tetragonal AgTmTe2, positive charge carriers (holes) / r2SCAN + spin-orbit coupling (remark: The undoped crystal's own electrons and holes change the coefficient by 10 μV/K or more up to 10¹⁸ per cm³ at 900 K, and the second set's often at heavier doping and lower temperature too. Those values hang on the gap, and on giving electrons and holes the same relaxation time. r2SCAN usually makes a gap too narrow. In the DFT code and without spin-orbit coupling, HSE06 gives these bands a gap of 1.40 eV) / highest power factor normalised by the relaxation time at 300 K 5.5 ×10¹⁰ W/(m K² s) / highest power factor normalised by the relaxation time at 600 K 21 ×10¹⁰ W/(m K² s) / highest power factor normalised by the relaxation time at 900 K 44 ×10¹⁰ W/(m K² s)